{"compound": "MoO2Cl2* → MoO2Cl* + Cl* on Mo(321) precovered with 7.2 CH3/nm²", "system": "1.11 nm² cell", "method": "harmonic transition-state theory on rev-vdW-DF2", "remark": "this method missed its lab check on clean surfaces' barriers; the layer rearranges into a higher form than its reference, and a lower one may exist; the barrier may be too high, as the path starts above the reactants' lowest state; the search may have missed a lower arrangement of the layer; no saddle was found on the path; may be too fast, as any rise to the separated fragments isn't counted", "log10 of the forward rate coefficient in s⁻¹ at 200 °C": 8.3, "log10 of the forward rate coefficient in s⁻¹ at 300 °C": 9.3, "log10 of the forward rate coefficient in s⁻¹ at 400 °C": 10.0}
{"compound": "vapor-phase HCOOH addition to MoOCl4 producing Mo(HCOO)(OH)Cl4", "method": "ωB97X-D3(BJ)", "remark": "a species has a lower, rearranged form", "q_Hirshfeld(Mo) in the product [e]": 0.84}
{"compound": "amorphous In-Ga-Zn oxide (In:Ga:Zn = 1:3:2)", "system": "In atom (bonded to 6 O; 3.16 Å from the defect) at interstitial H (charge -1; as H on metal; nearest metals Ga at 1.6 Å, Zn at 1.8 Å, Ga at 3.1 Å, In at 3.2 Å and Ga at 3.3 Å)", "method": "LAK on r²SCAN geometries", "remark": "such values missed their lab check, which had only other elements; a learned potential made the glass; usually not the lowest form at this charge", "quadrupole coupling constant C_Q of ¹¹⁵In [MHz]": -350}
{"compound": "step in which adsorbed CH2CH(CH)O and adsorbed O react to give adsorbed CHCH(CH)O and adsorbed OH on Ir(100)", "method": "r²SCAN+rVV10//rev-vdW-DF2", "remark": "the same calculation in rev-vdW-DF2 missed its lab check", "activation energy relative to the separately adsorbed reactants [eV]": 1.22}
{"compound": "one Ag atom inserted into a silicon-rich a-SiN:H network containing 13% hydrogen", "system": "charge 0, mean over cells", "method": "r²SCAN+rVV10 on r²SCAN geometries", "remark": "not checked against measurements; the glass is a bond-switching model; the guest binds to a flaw of the glass in some cells; a lower path may be missing", "activation barrier for moving 10 Å from the ground-state site [eV]": 1.80}
{"compound": "amorphous indium gallium zinc oxide with an atomic ratio of In:Ga:Zn = 2:3:1", "system": "O atom (bonded to 2 In, 1 Ga and 1 Zn; 2.56 Å from the defect) at an O vacancy with one H 5.5 Å away (charge +1; as H on metal; the missing O was bonded to 1 In and 2 Ga; the metals nearest to the vacant site are Ga at 1.8 Å, Ga at 2.1 Å, In at 2.3 Å, Ga at 2.8 Å and Ga at 3.3 Å)", "method": "LAK on r²SCAN geometries", "remark": "such values missed their lab check; a learned potential made the glass", "¹⁷O quadrupole coupling constant (C_Q) [MHz]": 1.74}
{"compound": "C-type Y2O3", "system": "pair made of Si incorporated on the Y sublattice and Si incorporated on the Y sublattice (Si_Y–Si_Y), charge +2, C1 symmetry", "method": "PBEsol at r²SCAN's lattice", "average Si–O distance over 4 neighbors for the second of the defect's two Si atoms [Å]": 1.696, "average distance between one of the two defect Si atoms and 4 neighboring O atoms [Å]": 1.695}
{"compound": "amorphous HfO2 on amorphous InGaZn4O7", "system": "O atom (bonded to 1 O at 1.44 Å, 1 In at 2.13 Å and 1 Hf at 2.34 Å; bonded to the added In; 1.3 Å into the amorphous HfO2 from the interface) at In on Hf's site (charge +1; 0.6 Å into the amorphous HfO2 from the interface) in a stack", "method": "r²SCAN ΔSCF on HSE06 geometries", "remark": "atoms' shifts narrowly missed their lab check; one small model of the interface; includes a wider rearrangement of the stack", "O 1s core-level shift with respect to the mean binding energy in the interior of a-HfO2 without the defect [eV]": 2.40}
{"compound": "SiH3/Si-terminated NiSi2(111) with an Cl precoverage of 7.8 nm⁻²", "system": "1.15 nm² cell", "method": "rev-vdW-DF2", "remark": "the surface itself rearranges; the layer rearranges into a higher form than its reference, and a lower one may exist", "shortest adsorbate-surface Si-Si bond length [Å]": 2.37, "silicon–hydrogen bond length in the adsorbate [Å]": 1.49}
{"compound": "alpha-Al2O3", "system": "pair made of Ge incorporated on the Al sublattice and C incorporated on the O sublattice (Ge_Al–C_O), charge 0, spin 1/2, about C1 symmetry, nucleus: O with 4 Al at 1.86 to 1.99 Å, 2.74 Å from the atom with the most spin, mean of 2 alike", "method": "r²SCAN on HSE06 geometries", "quadrupolar coupling constant χ of oxygen-17 [MHz]": 2.22, "spin density integrated over the atom's Voronoi cell [electrons]": 0.042}
{"compound": "cubic C", "space_group": "Fd-3m, No. 227", "system": "pair made of a C self-interstitial and a substitutional Ge atom (C_i–Ge_C), charge -1, Cs symmetry, local vibrational mode: the highest of 5 found about its light atoms, mainly a stretch of C-C", "method": "HSE06 at r²SCAN's lattice", "remark": "the defect has a further local mode, which wasn't calculated", "harmonic vibrational wavenumber [cm^-1]": 1862}
{"compound": "near-interface N_O in an a-Al2O3/a-InGaZn4O7 stack", "system": "2.2 Å into the amorphous InGaZn4O7 from interface 1, at a site bonded to 4 Zn", "method": "DFT-HSE06", "remark": "one site in one model", "total spin moment in charge state +2 [μB]": 1, "minimum bond length at the N atom (N–O bond), charge state +2 [Å]": 1.328, "IAO charge of the N atom, charge state +2 [e]": -0.65, "largest Hirshfeld-projected spin on any one atom, an N atom, charge state +2 [μB]": 0.63}